Compound	Space group	System	Method	Cell volume per atom [Å³ per atom]
CuNb₂S₅O	P1	+1.5% [010] uniaxial strain	hybrid DFT (HSE06)	22
GaBAs₂	P3m1	+2.4% (0001) biaxial strain	DFT-PBEsol	19